Calculated properties

crystal; symmetry; theory; density ρ [g/cm³]; energy relative to the most stable decomposition products [meV/atom]
CdCu₇F₃₂Sr₈; Immm; r2SCAN+U; 4.51; 12